DFT results

When Al1 Co1 Cu5(11-20) [R3m, #160] (5.1 Å thick layer) is calculated with r2SCAN+rVV10 (remark: doubtful), the D(E) averaged from about 0.2 eV below to about 0.2 eV above E_F is 0.398 states/eV per atom. We ran MGGAC on Al3 Co2 Hf3 Rh1(10-10) [P-62m, #189] (17.8 Å thick layer) and found that its D(E) averaged from about 0.2 eV below to about 0.2 eV above E_F is 0.647 states/eV per atom. When Au1 Ir2 Zn3 [P4/mmm, #123] is calculated with DFT-HSE06, the D(E) averaged from about 0.2 eV below to about 0.2 eV above E_F is 0.197 states/eV per atom. We ran DFT-HSE06 on Al4 Ge2 Rh1 Y1(11-20) [R-3m, #166] (10.2 Å thick layer) (remark: doubtful) and found that its D(E) averaged from about 0.2 eV below to about 0.2 eV above E_F is 0.261 states/eV per atom.